According to HSE06 hybrid DFT, Li2PbSiSe4 (space group Cm) has a calculated lowest direct bandgap of 2.54 eV, a calculated band gap including spin-orbit coupling of 1.69 eV and a calculated E<sub>g</sub>^dir (with SOC) of 1.76 eV.